compound, space group, theory, volume [Å³ per atom]
Mg2AuN, R3m, GGA-PBEsol, 14